DFT results

BaSrTi2O6 in P4/mmm, No. 123
functional: AM05
electron effective mass: 0.56 electron masses

Ge2ZrO6 in Immm, No. 71
functional: DFT-PBE
electron effective mass: 0.23 electron masses

K2Sn2Se5 in C2/c, No. 15, (010)-plane biaxial strain: +2%
functional: mBJ
remark: doubtful: the result may have an error that comes from the set-up or the analysis
electron effective mass: 0.44 electron masses

CdZnTe2 in P3m1, No. 156, -3% axial strain in the [11-20] direction
functional: DFT (LDA)
electron effective mass: 0.07 electron masses

MgZnCl4 in C2/m, No. 12, (100) plane strained biaxially by +3.6%, remaining dimensions unchanged
functional: DFT (LDA)
electron effective mass: 0.41 electron masses

La2O2Se in P-3m1, No. 164, -1% axial strain in the [0001] direction
functional: DFT-PBEsol
electron effective mass: 0.84 electron masses

Zn2HfSnO6 in R3, No. 146, under 4 GPa
functional: rev-vdW-DF2
electron effective mass: 0.30 electron masses

Bi2Sb4Se6Te3, atomically thin sheet, in-plane strain: +2.4%, biaxial
functional: PBE+D3(BJ)
electron effective mass: 0.10 electron masses

Sn5MgO6 in P4mm, No. 99, (001)-plane biaxial strain: +0.8%
functional: DFT (LDA)
electron effective mass: 0.33 electron masses

Cs3RbF4 in Cmmm, No. 65
functional: r²SCAN+D3(BJ)
electron effective mass: 0.44 electron masses

In3GaP4 in R3m, -2.4% biaxial strain in the (0001) plane, other dimensions held
functional: DFT-PBEsol
electron effective mass: 0.08 electron masses

Pb2SSe in Amm2
functional: rev-vdW-DF2
electron effective mass: 0.15 electron masses